Computed values

With r2SCAN+rVV10, we obtain for Hg₇Cd₂₄AuTe₃₂ (P4̄3m) a cell volume per atom of 34.5 Å³/atom.

With DFT-r2SCAN, we obtain for CsScTe₂ (P6₃/mmc) (no spin) a cell volume per atom of 36.2 Å³/atom.